DFT results

KClF6 [R-3m], +0.8% (11-20) biaxial strain by SCAN (remark: doubtful) → electron effective mass 2.01 m_0
Sc3CuPd [P2/m] by PET-OMat-S (machine-learned potential) → mean atomic volume 20 Å^3/atom
Mo2Au [I4/mmm], at p = 20 GPa by PET-OMAD-S (machine-learned potential) → mean atomic volume 15 Å^3/atom
C3H9Br2ITe [C2/c] by GGA-PBEsol (remark: doubtful) → hole eff. mass (directional harmonic avg.) 5.061 m_0
NbSn2Se6 [C2/m] by rev-vdW-DF2 → formation energy per atom -0.5 eV per atom
NaInHfF6 [P312], +3% (10-10) biaxial strain by BLYP → mean atomic volume 20 Å^3/atom
orthorhombic BaTiO3, strained +1.8% in shear between [001] and [010] by rigid-ion Morse (force field) (remark: doubtful) → strain energy 0.628 meV atom⁻¹, shear stress σs 0.872 GPa
Ta4Au [Fmmm] by optB88-vdW → electronic DOS in a window of about ±0.2 eV centered on the Fermi energy 0.964 states/eV per atom
K2TlInSb2 [Cm], on the lattice of K2AlInSb2 by r²SCAN → computed band gap 0.4 eV
Mg3CdF8 [Cmmm], (100)-plane biaxial strain: +3%, cell clamped out of plane by HSE06@PBE → computed band gap 6.8 eV
AgAlSeSO8 [C2/m], C2/m atomic arrangement with 0% mixed pairs by MACE-MPA-0+D3(BJ) (machine-learned potential) (remark: doubtful: it relaxed to a cell whose proportions differ from the given one's by over 8%) → formation energy per atom -1.5 eV per atom
Ni2B [I4/mcm], -0.5% uniaxial strain parallel to [001] by r²SCAN → lattice constant a 4.936 Å, c 4.193 Å, density 8.336 g/cm3, mean distance to the closest neighbouring atom 2.108 Å, shortest Ni–neighbor distance in the first coordination shell 2.113 Å, d_max from Ni to its first coordination shell 2.677 Å [lab value: unstrained Ni2B (CuAl2 type, I4/mcm): a = 4.993, c = 4.249 Å; unstrained Ni2B (tetragonal, I4/mcm): density 8.05 g/cm³ (theoretical density)]